crystal & system & method & remark & result \\
\hline
aqueous cleavage of the Si-Si bond of SiH2-SiH2 in the ring SiH2(SiH2)5 (a cluster model of amorphous silicon) by water & 3 further explicit waters, in pure water, associative path & LC-ωPBE-D3(BJ)/SMD//B3LYP-D4 & this method missed its lab check; the change with temperature is unreliable & lg(k/s⁻¹) per bond from Eyring theory in pure H2O at 80 °C -9.1; lg(k/s⁻¹) per bond from Eyring theory in pure H2O at 160 °C -6.6 \\
aqueous wet-etch step in which water, with help from H$_{3}$PO$_{4}$, breaks the Si-F bond of the fluorinated SiO$_{2}$ model cluster Si(OSiH$_{3}$)$_{3}$-F & 3 further explicit waters, etchant at 1 mol/L, associative path & ωB97M-V/C-PCM//B3LYP-D4 & this method missed its lab check; the change with temperature is unreliable & log10 of the per-bond transition state theory rate in s⁻¹ at 80 °C in 1 M etchant -1.1; log10 of the per-bond transition state theory rate in s⁻¹ at 160 °C in 1 M etchant -0.6 \\
Si–O bond cleavage in Si(OH)F$_{2}$-OSiH$_{3}$ (a cluster model of SiO$_{2}$) by F⁻ in aqueous solution & 3 further explicit waters, etchant at 1 mol/L, associative path & LC-ωPBE-D3(BJ)/SMD//B3LYP-D4 & this method missed its lab check; the change with temperature is unreliable & log10 of the per-bond transition state theory rate in s⁻¹ at 80 °C in 1 M etchant 2.2 \\
the aqueous cleavage of the Si-Ge bond of Si(GeH3)(OH)2-GeH3 (a cluster model of SiGe) by OH⁻ & 3 further explicit waters, etchant at 1 mol/L, associative path & ωB97M-V/C-PCM//B3LYP-D4 & this method missed its lab check; the change with temperature is unreliable; ωB97M-V's barriers for Ge and SiGe are far above those from measured etch rates & log10 of the per-bond transition state theory rate in s⁻¹ at 80 °C in 1 M etchant 6.2 \\
the aqueous cleavage of the Si-C bond of Si(OH)3-CH3 (a cluster model of a low-k organosilicate) by HF & 3 further explicit waters, etchant at 1 mol/L, associative path & ωB97M-V/C-PCM//B3LYP-D4 & this method missed its lab check; the change with temperature is unreliable & log10 of the per-bond transition state theory rate in s⁻¹ at 80 °C in 1 M etchant -13.1 \\
NH$_{3}$-mediated Si–N bond cleavage in the Si(NH$_{2}$)$_{2}$F-NHSiH$_{3}$ cluster model of SiN_x in water & 3 further explicit waters, etchant at 1 mol/L, associative path & DLPNO-CCSD(T)/CBS//B3LYP-D4 plus ωB97M-V/SMD solvation & this method missed its lab check; the change with temperature is unreliable; probably overstates the barrier, as another protonated group would leave first; ωB97M-V's Si-N barriers are far below those from measured etch rates & log10 of the per-bond transition state theory rate in s⁻¹ at 80 °C in 1 M etchant -1.4 \\
Mo–O bond cleavage in MoO$_{2}$(OH)-OMoO$_{2}$OH (a cluster model of MoO$_{3}$) by Cl⁻ in aqueous solution & 3 further explicit waters, etchant at 1 mol/L, a path on which the metal first binds the new group & LC-ωPBE-D3(BJ)/SMD//B3LYP-D4 & this method missed its lab check; the change with temperature is unreliable; the metal has fewer neighbors than in many solids, so may react far more easily than its film; the metal may hold too few waters; ωB97M-V's barriers on metals are below measured ones; forms with a further bridge, which can be much lower, were left out & log10 of the per-bond transition state theory rate in s⁻¹ at 80 °C in 1 M etchant 7.6 \\
Si-O bond breaking by H$_{2}$F$_{3}$⁻ in the water-solvated Si(CH$_{3}$)(OH)$_{2}$-OSiH$_{3}$ cluster model of a low-permittivity organosilicate & 3 further explicit waters, etchant at 1 mol/L, associative path & PBE0-D3(BJ)/SMD//B3LYP-D4 & this method missed its lab check; the change with temperature is unreliable & log10 of the per-bond transition state theory rate in s⁻¹ at 80 °C in 1 M etchant 2.4 \\
the aqueous cleavage of the Si-N bond of Si(NH2)2-NH in the ring Si(NH2)2NH(SiH2NH) (a cluster model of silicon nitride) by F⁻ & 3 further explicit waters, etchant at 1 mol/L, associative path & r²SCAN-D4/SMD//B3LYP-D4 & this method missed its lab check; the change with temperature is unreliable; ωB97M-V's Si-N barriers are far below those from measured etch rates & log10 of the per-bond transition state theory rate in s⁻¹ at 80 °C in 1 M etchant 3.8 \\
cleavage of the Si–O bond by aqueous H$_{2}$F$_{3}$⁻ in the Si(OH)F$_{2}$-OSiH$_{3}$ cluster model of SiO$_{2}$ & 3 further explicit waters, etchant at 1 mol/L, associative path & PBE0-D3(BJ)/SMD//B3LYP-D4 & this method missed its lab check; the change with temperature is unreliable & log10 of the per-bond transition state theory rate in s⁻¹ at 80 °C in 1 M etchant 6.9 \\
the aqueous cleavage of the Si-Si bond of Si(OH)3-SiH3 (a cluster model of silicon) by OH⁻ & 2 further explicit waters, etchant at 1 mol/L, associative path & ωB97M-V/C-PCM//B3LYP-D4 & this method missed its lab check; the change with temperature is unreliable & log10 of the per-bond transition state theory rate in s⁻¹ at 80 °C in 1 M etchant 6.2 \\
Si–N bond-breaking reaction between HF$_{2}$⁻ and a cluster mimicking silicon nitride (Si(NH$_{2}$)F$_{2}$-NHSiH$_{3}$) under aqueous conditions & 3 further explicit waters, etchant at 1 mol/L, associative path & ωB97M-V/C-PCM//B3LYP-D4 & this method missed its lab check; the change with temperature is unreliable; ωB97M-V's Si-N barriers are far below those from measured etch rates & log10 of the per-bond transition state theory rate in s⁻¹ at 80 °C in 1 M etchant 5.8 \\
cleavage of the In–As bond by HF in water for the In(OH)$_{2}$(H$_{2}$O)-AsH$_{2}$ cluster model of InAs & 3 further explicit waters, etchant at 1 mol/L, a path on which the metal first binds the new group & PBE0-D3(BJ)/SMD//B3LYP-D4 & this method missed its lab check; the change with temperature is unreliable; the metal has fewer neighbors than in many solids, so may react far more easily than its film; the metal may hold too few waters; ωB97M-V's barriers on metals are below measured ones & log10 of the per-bond transition state theory rate in s⁻¹ at 80 °C in 1 M etchant -1.2 \\
F⁻ attack on Si(OH)$_{2}$F-CH$_{2}$SiH$_{3}$ (a cluster representing SiC or SiCO) with Si–C cleavage in water & 3 further explicit waters, etchant at 1 mol/L, associative path & PBE0-D3(BJ)/SMD//B3LYP-D4 & this method missed its lab check; the change with temperature is unreliable & log10 of the per-bond transition state theory rate in s⁻¹ at 80 °C in 1 M etchant -9.8 \\
aqueous cleavage of the Si-N bond of Si(OPO(OH)2)(OH)2-NHSiH3 (a cluster model of nitride in phosphoric acid) by HF with H3O⁺ & 3 further explicit waters, etchant at 1 mol/L, its parts already together, associative path & ωB97M-V/C-PCM//B3LYP-D4 & this method missed its lab check; the change with temperature is unreliable; ωB97M-V's Si-N barriers are far below those from measured etch rates & per-bond log10 TST rate (rate in s⁻¹) for 1 M preassociated etchant at T = 80 °C 10.3 \\
aqueous-phase hydrolytic cleavage of the Si–Cl bond of SiH$_{3}$-Cl with H$_{3}$O⁺ as the acid & 3 further explicit waters, etchant at 1 mol/L, associative path & r²SCAN-D4/SMD//B3LYP-D4 & this method missed its lab check; the change with temperature is unreliable; probably too high, as the hydronium must stay beside the bond & log10 of the per-bond transition state theory rate in s⁻¹ at 80 °C in 1 M etchant 3.2; log10 of the per-bond transition state theory rate in s⁻¹ at 160 °C in 1 M etchant 3.3 \\
aqueous-phase peracetic acid oxidation of the Si-Ge bond in a SiH$_{2}$(OH)-GeH$_{3}$ cluster representing SiGe & 3 further explicit waters, etchant at 1 mol/L, multistep oxidation & LC-ωPBE-D3(BJ)/SMD//B3LYP-D4 & this method missed its lab check; the change with temperature is unreliable; ωB97M-V's barriers for Ge and SiGe are far above those from measured etch rates & log10 of the per-bond transition state theory rate in s⁻¹ at 80 °C in 1 M etchant -3.6 \\
hydrolytic Si–N scission by the acid H$_{3}$O⁺(aq) in a Si(NHSiH$_{3}$)$_{2}$(NH$_{2}$)-NHSiH$_{3}$ cluster representing silicon nitride & 3 further explicit waters, etchant at 1 mol/L, associative path & PBE0-D3(BJ)/SMD//B3LYP-D4 & this method missed its lab check; the change with temperature is unreliable; ωB97M-V's Si-N barriers are far below those from measured etch rates & log10 of the per-bond transition state theory rate in s⁻¹ at 80 °C in 1 M etchant 7.3; log10 of the per-bond transition state theory rate in s⁻¹ at 160 °C in 1 M etchant 7.7 \\
YCl$_{2}$(H$_{2}$O)–OY(OH)$_{2}$(H$_{2}$O) + H$_{3}$O⁺(aq) (Y–O acid hydrolysis, Y$_{2}$O$_{3}$ cluster model) & 3 further explicit waters, etchant at 1 mol/L, hydrolysis & r²SCAN-D4/SMD//B3LYP-D4 & this method missed its lab check; the change with temperature is unreliable; the metal has fewer neighbors than in many solids, so may react far more easily than its film; the metal may hold too few waters; ωB97M-V's barriers on metals are below measured ones; forms with a further bridge, which can be much lower, were left out & log10 of the per-bond transition state theory rate in s⁻¹ at 80 °C in 1 M etchant 5.2; log10 of the per-bond transition state theory rate in s⁻¹ at 160 °C in 1 M etchant 6.3 \\
the aqueous cleavage of the Si-N bond of Si(NH2)3-NHSiF3 (a cluster model of silicon nitride) by water & 3 further explicit waters, in pure water, associative path & PBE0-D3(BJ)/SMD//B3LYP-D4 & this method missed its lab check; the change with temperature is unreliable; probably overstates the barrier, as another protonated group would leave first; ωB97M-V's Si-N barriers are far below those from measured etch rates & lg(k/s⁻¹) per bond from Eyring theory in pure H2O at 80 °C -0.7; lg(k/s⁻¹) per bond from Eyring theory in pure H2O at 160 °C 0.8 \\
aqueous-phase peracetic acid oxidation of the Si-Ge bond in a SiH(GeH$_{3}$)(SiH$_{3}$)-GeH$_{3}$ cluster representing SiGe & 3 further explicit waters, etchant at 1 mol/L, one-step oxidation & r²SCAN-D4/SMD//B3LYP-D4 & this method missed its lab check; the change with temperature is unreliable; ωB97M-V's barriers for Ge and SiGe are far above those from measured etch rates & log10 of the per-bond transition state theory rate in s⁻¹ at 80 °C in 1 M etchant -0.3 \\
Si(NH$_{2}$)$_{3}$-N(SiH$_{3}$)$_{2}$ + H2O reaction in aqueous solution (H$_{2}$PO$_{4}$⁻-assisted Si–N cleavage, silicon nitride cluster model) & 3 further explicit waters, etchant at 1 mol/L, associative path & ωB97M-V/C-PCM//B3LYP-D4 & this method missed its lab check; the change with temperature is unreliable; probably overstates the barrier, as another protonated group would leave first; a lower path may exist; ωB97M-V's Si-N barriers are far below those from measured etch rates & log10 of the per-bond transition state theory rate in s⁻¹ at 80 °C in 1 M etchant -5.9; log10 of the per-bond transition state theory rate in s⁻¹ at 160 °C in 1 M etchant -2.2 \\
cleavage of the Si–O bond by HF in water for the Si(OSiH$_{3}$)$_{2}$(OH)-OH cluster model of SiO$_{2}$ & 3 further explicit waters, etchant at 1 mol/L, associative path & r²SCAN-D4/SMD//B3LYP-D4 & this method missed its lab check; the change with temperature is unreliable & log10 of the per-bond transition state theory rate in s⁻¹ at 80 °C in 1 M etchant 4.0 \\
Si–Ge bond cleavage by aqueous HF$_{2}$⁻ in Si(OSiH$_{3}$)(GeH$_{3}$)$_{2}$-GeH$_{3}$ (a cluster model of SiGe beneath its native oxide) & 3 further explicit waters, etchant at 1 mol/L, associative path & PBE0-D3(BJ)/SMD//B3LYP-D4 & this method missed its lab check; the change with temperature is unreliable; rough, as its top isn't a saddle; ωB97M-V's barriers for Ge and SiGe are far above those from measured etch rates & log10 of the per-bond transition state theory rate in s⁻¹ at 80 °C in 1 M etchant 0.5 \\
aqueous cleavage of the Si-F bond of Si(OH)3-F by water (helped by F⁻) & 3 further explicit waters, etchant at 1 mol/L, associative path & LC-ωPBE-D3(BJ)/SMD//B3LYP-D4 & this method missed its lab check; the change with temperature is unreliable & log10 of the per-bond transition state theory rate in s⁻¹ at 80 °C in 1 M etchant 2.7 \\
the aqueous cleavage of the Si-O bond of Si(CH=CH2)(OH)2-OSiH3 (a cluster model of a low-k film or a silane's monolayer) by water (helped by H3PO4) & 3 further explicit waters, etchant at 1 mol/L, associative path & ωB97M-V/C-PCM//B3LYP-D4 & this method missed its lab check; the change with temperature is unreliable & log10 of the per-bond transition state theory rate in s⁻¹ at 80 °C in 1 M etchant -3.3; log10 of the per-bond transition state theory rate in s⁻¹ at 160 °C in 1 M etchant -2.6 \\
aqueous cleavage of the Si-Si bond of SiH2(OH)-SiH2PH2 (a cluster model of phosphorus-doped silicon) by water & 3 further explicit waters, in pure water, direct path with no adduct & r²SCAN-D4/SMD//B3LYP-D4 & this method missed its lab check; the change with temperature is unreliable & lg(k/s⁻¹) per bond from Eyring theory in pure H2O at 80 °C -3.3; lg(k/s⁻¹) per bond from Eyring theory in pure H2O at 160 °C -1.8 \\
the aqueous cleavage of the Ga-P bond of Ga(OH)2(H2O)-PH2 (a cluster model of GaP) by OH⁻ & 2 further explicit waters, etchant at 1 mol/L, hydrolysis & LC-ωPBE-D3(BJ)/SMD//B3LYP-D4 & this method missed its lab check; the change with temperature is unreliable; the metal has fewer neighbors than in many solids, so may react far more easily than its film; the metal may hold too few waters; ωB97M-V's barriers on metals are below measured ones & log10 of the per-bond transition state theory rate in s⁻¹ at 80 °C in 1 M etchant -1.9 \\
aqueous Si–Br bond breaking by H2O with HF as promoter in SiH$_{2}$(SiH$_{3}$)–Br (cluster model for Si following halogen-based etching) & 3 further explicit waters, etchant at 1 mol/L, associative path & LC-ωPBE-D3(BJ)/SMD//B3LYP-D4 & this method missed its lab check; the change with temperature is unreliable; rough, as its top isn't a saddle & log10 of the per-bond transition state theory rate in s⁻¹ at 80 °C in 1 M etchant 6.8 \\
Si–O cleavage by H$_{3}$PO$_{4}$ at SiF$_{2}$-O in the SiF$_{2}$O(SiH$_{2}$O)$_{2}$ ring (strained-SiO$_{2}$ cluster model, aqueous) & 3 further explicit waters, etchant at 1 mol/L, associative path & ωB97M-V/C-PCM//B3LYP-D4 & this method missed its lab check; the change with temperature is unreliable & log10 of the per-bond transition state theory rate in s⁻¹ at 80 °C in 1 M etchant 3.5; log10 of the per-bond transition state theory rate in s⁻¹ at 160 °C in 1 M etchant 3.2 \\
wet-etch reaction in which aqueous F⁻ breaks the Si-Si bond of silicon modeled as a SiH(SiH$_{3}$)$_{2}$-SiH$_{3}$ cluster & 3 further explicit waters, etchant at 1 mol/L, direct path with no adduct & PBE0-D3(BJ)/SMD//B3LYP-D4 & this method missed its lab check; the change with temperature is unreliable & log10 of the per-bond transition state theory rate in s⁻¹ at 80 °C in 1 M etchant -7.6 \\
the aqueous cleavage of the Ge-Ge bond of GeH2(OH)-GeH3 (a cluster model of germanium) by HF & 3 further explicit waters, etchant at 1 mol/L, associative path & ωB97M-V/C-PCM//B3LYP-D4 & this method missed its lab check; the change with temperature is unreliable; ωB97M-V's barriers for Ge and SiGe are far above those from measured etch rates & log10 of the per-bond transition state theory rate in s⁻¹ at 80 °C in 1 M etchant -12.5 \\